First-principles data

r2SCAN+rVV10 run on Na2Mg(SO4)2·4H2O in P21/c, No. 14 finished: enthalpy of formation = -1.62 eV per atom
r2SCAN+U run on Li3FeSiO5 in Pna21, No. 33 finished: enthalpy of formation = -2.46 eV per atom
r²SCAN run on Sc2Fe3Ir in R-3m, No. 166 finished: enthalpy of formation = -0.48 eV per atom
r2SCAN+U run on Mn5O8 in C2/m, No. 12 finished: enthalpy of formation = -1.98 eV per atom
r²SCAN run on LuPdZn in P-62m, No. 189 finished: enthalpy of formation = -0.75 eV per atom
r²SCAN run on Fe4Pt in I4/m finished: enthalpy of formation = -0.17 eV per atom
r²SCAN run on Sc5PS4 in Immm, No. 71 finished: enthalpy of formation = -2.06 eV per atom
r²SCAN run on KNa2FeO3 in Pnma, No. 62 finished: enthalpy of formation = -1.68 eV per atom
r2SCAN+rVV10 run on CsDy2Ag3Te5 in Cmcm, No. 63 finished: enthalpy of formation = -1.04 eV per atom
r²SCAN run on double perovskite Ba2NiMoO6 in Fm-3m finished: enthalpy of formation = -2.52 eV per atom
r²SCAN run on Y2Co3Al9 in Cmcm, No. 63 finished: enthalpy of formation = -0.53 eV per atom
r2SCAN+rVV10 run on zirconium triselenide (ZrSe3) in P21/m, No. 11 finished: enthalpy of formation = -1.24 eV per atom